Computed values

r²SCAN gives a (01-11)-oriented trigonal GaCaGeH surface in P3m1 (remark: may be polar) an E_surf of 1.0 J m⁻².

r2SCAN+rVV10 gives a (100)-oriented chalcopyrite zinc tin phosphide surface an E_surf of 1.0 J m⁻².

r²SCAN gives a (01-12)-oriented trigonal Al2NbTi3 surface in P-3m1 an E_surf of 2.1 J m⁻².

r²SCAN gives the (111) surface of YAl in Pm-3m an E_surf of 1.3 J m⁻².